| Compound | Symmetry | Method | Remark | Largest atom-resolved magnetic moment [μ_B] | Saturation magnetisation μ_0M_s [T] | Fermi-level spin polarization magnitude [%] | min(E_non-FM) − EFM [meV per magnetic atom] |
|---|---|---|---|---|---|---|---|
| trigonal Ni2Po | P-3m1, #164 | r2SCAN meta-GGA | - | 0.72 | 0.01 | 11 | -7.6 |
| ScVGe | P4/nmm | r2SCAN meta-GGA | the magnetic order is undecided | 0.24 | 0.14 | 36 | 2 |